First-principles data

| formula | case | functional | remark | ¹⁷O quadrupole coupling C_Q (eQV_zz/h) [MHz] | asymmetry parameter η of the electric field gradient tensor |
|---|---|---|---|---|---|
| low-density a-InGaZnO4 (ρ = 4.75 g/cm³) | O atom (bonded to 2 In and 1 Ga; 3.90 Å from the defect) at interstitial H (charge +1; as a hydroxyl; nearest metals Ga at 2.4 Å, In at 2.7 Å, Ga at 3.3 Å, Zn at 3.5 Å and Ga at 3.7 Å) | DFT (r2SCAN) | such values missed their lab check; a learned potential made the glass | 5.74 | 0.19 |